First-principles data

Task: estimate the DFT-PBEsol result for CaCo3MgO8 [Cm, No. 8].
Answer: density of states within about 0.4 eV of the Fermi level 0.562 states/eV per atom, spin polarisation near the Fermi level -62.85 %, largest spin moment on one atom 0.736 μB and energy of mixing from Ca2Co3O8 and Mg2Co3O8 in the C2/m structure 17.33 meV/atom